| Crystal | Space group | Case | Theory | Remark | Result |
|---|---|---|---|---|---|
| BiTl2Na2Cs2Sb | Pm | - | PBEsol | - | average volume per atom 38.7 Å3/atom |
| Li6CuB4O10 | P1 | neutral Cu-on-B antisite (site 2 of 4), 42-atom cell | DSH | - | calculated gap between the highest occupied and lowest unoccupied levels 4.396 eV; total spin magnetic moment of the cell 2 μB; largest local magnetic moment (spin contribution) 0.880 μB |
| Sn7Au2Ni4 | C2/m | - | r2SCAN | - | lattice constant a 14.49 Å; lattice parameter b 4.191 Å; c 9.045 Å; theoretical density 9.666 g/cm³; mean nearest-neighbor separation 2.618 Å; β angle of the conventional unit cell 114.1 degrees |
| Al5PSb4 | Imm2 | neutral Sb-on-P antisite, 70-atom cell, from the pure elements | HSE06 | doubtful: it includes the strain energy of another functional's geometry | defect formation energy 0.61 eV |
| W2Mo3AlN6 | P3m1 | neutral W vacancy (site 2 of 2), 48-atom cell | HSE06 | - | electronic density of states near the Fermi level (within about 0.4 eV) 0.399 states/eV per atom |
| BiCu2AgF8 | I-4 | point defect Ag_{Cu}^{×} (site 2 of 2), 24-site supercell | r2SCAN | - | largest local magnetic moment (spin contribution) 0.758 μB |
| Ga3S4 | I41/amd | - | r2SCAN | - | lattice constant a 7.214 Å; c 10.25 Å |
| Sn3Bi6Sb2As | C2/m | - | optPBE-vdW | - | electronic density of states near the Fermi level (within about 0.4 eV) 0.587 states/eV per atom |
| Zn4CdSe2Te3 | R3m | - | PBEsol | - | ΔHf -0.46 eV per atom |
| PdPtCo2 | P4/mmm | - | PBEsol | - | average volume per atom 12.8 Å3/atom |
| Ga7P3As2Sb2 | Cm | neutral Sb-on-P antisite (site 2 of 3), 42-atom cell, from the pure elements | r2SCAN | - | defect formation energy 0.53 eV |
| InTeS2 | R-3m | (11-20)-oriented surface, film 13.2 angstroms in thickness | HSE06 | doubtful: it includes the strain energy of another functional's geometry | specific surface energy 0.29 J/m^2 |